Computed values

At the r2SCAN level, Cd2SeS (space group P-4m2, #115) shows a volume of 27.1 Å³/atom.
At the the Boltzmann equation for a metal (r2SCAN, scaled by Ziman's formula, with PBEsol's spin-orbit correction) level, Mo4P3Te2 (space group R-3m, #166) shows a phonon-limited resistivity at 77 K by Ziman's formula in r2SCAN, with any correction for spin-orbit coupling of 4.80 μΩ cm.
At the r2SCAN level, Ca8Mg2NiPt (space group P422, #89) shows a density of 2.80 g/cm³, an energy above competing phases of 102 meV/atom, a cohesive energy of 2.70 eV/atom and a states at Fermi level of 0.77 per eV per atom.
At the HSE06 level, ScAlTeO6 (space group P-31c) shows a lattice thermal conductivity in its best direction at 300 K by the Boltzmann equation in HSE06 of 14.16 W/(m K).
According to r2SCAN+rVV10, Bi3Po4 (space group R-3m) has an energy of formation of -0.10 eV/atom.
According to HSE06, Na2InAlSn4 (space group P21, #4) has a calculated least direct gap of 0.91 eV.
According to Boltzmann equation in r2SCAN, with Pt's mass set to 106.4, pyrochlore Lu2Pt2O7 (temperature: 300, mass of: Pt, mass: 106.4) has a share of the lattice thermal conductivity that is tunnelling between modes at 300 K by the Boltzmann equation in r2SCAN, with one element's mass changed of 3.00 %, a share of the heat-carrying phonons' scattering that is by four-phonon collisions at 300 K by the Boltzmann equation in r2SCAN, with one element's mass changed of 5.0 %, a free path beyond which half of the heat is carried at 300 K by the Boltzmann equation in r2SCAN, with one element's mass changed of 258.2 nm, a lattice thermal conductivity along a at 300 K by the Boltzmann equation in r2SCAN, with one element's mass changed of 12.81 W/(m K), a lattice thermal conductivity along b at 300 K by the Boltzmann equation in r2SCAN, with one element's mass changed of 12.81 W/(m K) and a lattice thermal conductivity along c at 300 K by the Boltzmann equation in r2SCAN, with one element's mass changed of 12.81 W/(m K).
At the DD-r2SCANH with spin-orbit coupling level, LiGaTi2O6 (space group R3) shows a calculated band gap of 5.40 eV.
At the G0W0 from r2SCAN, with spin-orbit coupling where it matters, at 300 K level, Ba4In8AsP7 (space group P3m1, #156) (start: r²SCAN, carriers: holes) shows a density-of-states mass of the holes by G0W0 of 0.25 mₑ.
At the Eliashberg theory (on r2SCAN's linear response, with PBEsol's spin-orbit correction) level, Hf4N5 (space group I4/m, #87) (spin-orbit: if heavy) shows a superconducting temperature by isotropic Eliashberg theory in r2SCAN, with any correction for spin-orbit coupling of 7.0 K, a superconducting temperature by anisotropic Eliashberg theory in r2SCAN, with any correction for spin-orbit coupling of 8.7 K, an electron-phonon coupling λ of 0.84, a logarithmic mean energy of the phonons that couple of 17.2 meV, a Sommerfeld coefficient γ in r2SCAN, with any correction for spin-orbit coupling of 6.33 mJ/(mol K²) and a London penetration depth without defects in r2SCAN, with any correction for spin-orbit coupling of 72 nm.
At the r2SCAN level, Ni2Cu2H3 (space group Cmmm, #65) shows an energy of formation of 0.04 eV/atom.
According to r2SCAN, LiZnTiVN4 (112) (space group Pc, #7) has a surface energy of 1.75 J/m2.
According to r2SCAN+U, MoPO4 (space group Cmcm) has a bulk modulus of 117 GPa.
According to r2SCAN+rVV10, Ba4Cu4Sn19 (space group I-43m, #217) has a density of 6.38 g/cm³, an energy above competing phases of 53 meV/atom, a cohesive energy of 3.67 eV/atom and a states at Fermi level of 0.25 per eV per atom.
At the rev-vdW-DF2 level, Sb8Te9 (space group P-3m1, #164) shows a density of 6.33 g/cm³, an energy above competing phases of 1 meV/atom and a states at Fermi level of 0.02 per eV per atom.
According to r2SCAN, the (20-23) surface of PtS (space group P6222) has a work function of 5.48 eV.